Computed values

Calculations on an O atom (bonded to 2 In and 2 Zn; to 2 In and 1 Zn without the defect; 3.62 Å from the defect) at an O vacancy with one H 4.2 Å away (charge -1; as H on metal; the missing O was bonded to 1 In and 2 Ga; the metals nearest to the vacant site are Zn at 1.7 Å, In at 1.8 Å, In at 2.3 Å, In at 2.4 Å and Ga at 3.5 Å) in amorphous In-Ga-Zn-O (In:Ga:Zn = 4:1:1) with DFT (r2SCAN) (remark: not checked against measurements; a learned potential made the glass; metals trap two of the electrons, and in HSE06 such forms are almost never as stable as charge +1; without the cell's charged background, about 0.2 eV higher per unit of positive charge; with the core hole its sign may differ) yield an initial-state O 1s core-level binding energy shift relative to the O average in the defect-free film of 0.13 eV and an initial-state chemical shift of the O 1s XPS binding energy from the same atom's defect-free value of 0.09 eV.

Calculations on an In atom (bonded to 5 O; 2.75 Å from the defect) at an O vacancy with one H 2.6 Å away (charge -1; as H on metal; the missing O was bonded to 2 In and 2 Zn; the metals nearest to the vacant site are In at 1.6 Å, In at 2.0 Å, Zn at 2.2 Å, Zn at 2.3 Å and Ga at 3.4 Å) in low-density a-InGaZnO<sub>4</sub> (ρ = 5.24 g/cm³) with HSE06 on r²SCAN geometries (remark: such values missed their lab check, which had only other elements; a learned potential made the glass; metals trap two of the electrons, and in HSE06 such forms are almost never as stable as charge +1) yield a C_Q(¹¹⁵In) of 261 MHz.

Calculations on the band of the antisymmetric C-H stretch of CH3 bonded to Al and Ru (one mode per cell) at the reacting site after the step AlMe3 → AlMe2* + Me* on Ru(0001), with a quarter layer of O in hcp hollows (2×2) (A<sub>cell</sub> = 1.0 nm²) with DFT-PBEsol (remark: such values missed their lab check in r2SCAN+rVV10; the product may have lower forms) yield a harmonic vibrational frequency of 3006 cm-1.

Calculations on the F<sub>O</sub>–Y<sub>La</sub> center in hexagonal lanthanum oxide (P-3m1, trigonal) (lowest formation energy configuration for each q) with DD-r²SCAN (remark: not checked against measurements) yield a relaxation volume in charge state +1 with the Fermi level at the valence band maximum of -4.3 Å^3, a V<sub>rel</sub> (q = +1, E<sub>F</sub> = CBM) of -3.9 Å^3, a linear strain dependence of the formation energy under in-plane biaxial tension on (001), defect charge +1, Fermi level pinned at the valence band edge of 45 meV/%, a strain derivative of the defect formation energy for uniaxial stress along [100] (tensile strain positive), charge state +1, E<sub>F</sub> at the VBM, minimum over defect orientations of 4 meV/% and a maximum strain derivative of the defect formation energy over orientations, uniaxial tension along [100], charge state +1, Fermi level at the VBM of 17 meV/%.

With r²SCAN+rVV10, we obtain for the band of the skeletal bend at N bonded to two C and Si (mixed with the skeletal bend at Si bonded to two C, N and O; one mode per cell) at the reacting site after the step O-H* + SiMe3(NEt2) → O-SiMe2(NEt2)* + CH4 on amorphous SiO2 with 4.1 OH per nm² (1.5 nm² cell) (remark: not checked against measurements; one small patch, and a learned potential made the glass; the product may have lower forms) an IR band intensity per simulation cell (electric field along the surface normal) of 8.7 km/mol.

Calculations on an O atom (bonded to 1 In, 1 Ga and 2 Zn at 1.85 to 2.17 Å) (the lower in coupling of 2 such) in amorphous In-Ga-Zn-O (In:Ga:Zn = 5:1:3) (pristine, quenched model 5) with LAK on r²SCAN geometries (remark: such values missed their lab check; a learned potential made the glass) yield an oxygen-17 quadrupolar coupling C_Q of -2.60 MHz.

With PBEsol ΔSCF on r²SCAN+rVV10 geometries, we obtain for a C atom (in C4F5; bonded to 2 F and C; one of 2 alike) of reacted hexafluorobutadiene (split into C4F5 (on Hf and O) and F (on Hf)) on fluorinated monoclinic HfO2(001), with 7.6 bridging F per nm² (coverage 0.95 per nm²) (remark: not checked against measurements; one of several forms of this termination; the surface is metastable, as it has a lower form; other products may be lower) a C 1s core-level shift with respect to C bound to 2 F and another C in gaseous C<sub>4</sub>F<sub>6</sub> of -0.94 eV.

Calculations on the band of the Si-Cl stretch of Cl bonded to Si (mixed with the antisymmetric Si-C stretch of C bonded to four Si; 2 modes per cell) at the reacting site after the step SiH2Cl2(g) → SiH2Cl* + Cl* (at the two atoms of one dimer (bare Si and bare C)) on otherwise H-covered Si(001)-2×1 (2.4 nm² cell) with rev-vdW-DF2 (remark: the product may have lower forms) yield an average length of the stretching bonds of 2.079 angstrom.

With optB88-vdW//rev-vdW-DF2, we obtain for the reaction MoH2Cp2* + O* → MoH2(cyclo[CCHCHCHCH])(Cp)* + OH* on Mo(111) (remark: the same calculation in rev-vdW-DF2 missed its lab check; an adsorbate's ring lies on the surface, and has nearly left its metal; further bonds break past the saddle) an activation energy E<sub>a</sub> (reference: reactants adsorbed separately) of 1.31 eV.

With rev-vdW-DF2, we obtain for an adlayer of CuCp on Al/Cu-terminated θ-CuAl2(101) (1.41 nm² cell) (remark: not checked against measurements; may be far too high, as forms that rebuild the surface were set aside) an average formation energy per adsorbed species at 5.0 per square nanometre, referred to solid copper and the gases CH<sub>4</sub> and H<sub>2</sub> of 5.96 eV.

Calculations on a free-standing (0001) film of 3 cation layers cut from wurtzite (P63mc) GaN (2×2 cell, with 3 × (OH⁻ added on the positive face and H⁺ added on the negative face) per 35 Å² cell) with one-shot HSE06 on r²SCAN+rVV10 orbitals and geometries (remark: not checked against measurements) yield a surface formation energy (mean of both faces, relative to the crystal and free H2O at 0 K) of 0.3 J/m^2 and a formation energy from bulk wurtzite (P63mc) and free H<sub>2</sub>O molecules at 0 K of 103.0 meV per cation.

With optB88-vdW//rev-vdW-DF2, we obtain for HCOOH(ad) → HCOO(ad) + H(ad) on EtCp/Ir(111) (EtCp precoverage 1.2 × 10¹⁴ cm⁻²) (lateral cell area: 1.61 nm²) (remark: the same calculation in rev-vdW-DF2 missed its lab check on clean surfaces' barriers) an activation barrier relative to the adsorbed reactant of 0.16 eV and a reverse activation energy relative to the separately adsorbed products of 0.76 eV.

Calculations on Mo on Ga's site in beta-Ga2O3 (C2/m) (on the Ga site with 4 O neighbours at a mean 1.84 Å, net spin 0 μB at charge +3 and 1 μB at charge +2, in a metastable form at charge +2) with r²SCAN + one-dimensional multiphonon theory with HSE06 coupling (remark: from an extrapolated curve; other routes probably dominate; such values missed their lab check badly, and real capture can be far faster) yield a direct nonradiative multiphonon electron capture cross section at T = 300 K, initial charge state +3 of 7e-15 cm².

Calculations on the band of the Ge-O stretch of OH bonded to Ge (4 modes per cell) at the reacting site before the step O-H* + HfCl4 → O-HfCl3* + HCl on Ge(100)-(2×1), with one OH and one H on each dimer, and every OH on the same side of the row (1.3 nm² cell) with rev-vdW-DF2 (remark: not checked against measurements) yield an IR band intensity per simulation cell (electric field along the surface normal) of 89 km/mol.

With r²SCAN+rVV10, we obtain for β-Si3N4(0001) with 6.0 OH and 6.0 NH per nm², after adsorbing 1.3 HF per nm² (1.50 nm² cell) (remark: a rebuilt layer, which a real surface needn't reach; the starting surface has a lower form) a mean QTAIM (Bader) atomic charge in the starting surface, surface N subsequently bonded to 1 added H of -2.40 e, a final-state mean Bader charge of surface nitrogen bonded to 1 added H of -1.99 e, an average initial length of the N–Si back bonds left unbroken by the modification, for surface N atoms that bond to 1 added H of 1.716 angstrom and a post-modification average N–Si back-bond distance (unbroken bonds) at surface N sites with 1 added H of 1.712 angstrom.

Calculations on Zn 4-atom cluster on the bare (001) face of tetragonal W<sub>2</sub>N (β-Mo<sub>2</sub>N-type) (most stable isomer not lying flat on the surface) with DFT-PBEsol (remark: the surface is metastable, as it has a lower form) yield a r<sub>min</sub>(Zn-Zn) within the cluster of 2.50 angstrom, a shortest distance to a surface N atom of 2.14 angstrom, a net Bader charge of the cluster of -0.15 e, a μ<sub>spin</sub>(cluster), Hirshfeld of 0.0 μ_B and a cluster–support adhesion energy, E<sub>adh</sub> (gas-phase cluster fixed in the adsorbed geometry as reference, positive for binding) of 5.66 eV.